Calculated properties

We ran r2SCAN+rVV10 on the reaction [C2H3O2]* + Mo(cht)(CO)3 → [C2H3O2]Mo(cht)(CO)2* + CO (Mo(cht)(CO)3 = tricarbonyl(cycloheptatriene)molybdenum) at a full inhibitor layer of acetic acid (bound by AcOH + OH* → C2H3O2* + H2O; 5.4 per nm²) on amorphous Al2O3 with 7.2 OH/nm² (1.11 nm² surface unit cell) (remark: an unconfirmed saddle; one patch of a glass that a learned potential made; the reference layer relaxed to a lower form; the slab has a lower form) and found that its partial charge of the reacting O atom at the transition state from Bader analysis is -1.26 e, its partial charge of the reacting Mo atom at the transition state from Bader analysis is 1.46 e and its partial charge of the reacting C atom at the transition state from Bader analysis is 1.06 e.
We ran r2SCAN+rVV10 on the etch step (*O)3Si(CH3) + HCl(g) → (*O)2SiCl(CH3) + *OH (HCl breaking the Si-O back bond) on amorphous SiO2 slab with 4.1 Si-bound CH3 groups per nm² of surface (initial coordination shell of the reacting Si: 3 O at 1.61, 1.64 and 1.66 Å plus 1 C at 1.84 Å, scissile bond 1.66 Å, supercell area 1.45 nm²) (remark: one patch of a glass that a learned potential made; one site of one small amorphous model; charges from the smooth valence density) and found that its net atomic charge of the reacting O in the TS from Bader analysis is -1.55 e, its net atomic charge of the reacting Si in the TS from Bader analysis is 3.01 e, its net atomic charge of the reacting Cl in the TS from Bader analysis is -0.72 e and its net atomic charge of the reacting H in the TS from Bader analysis is 0.68 e.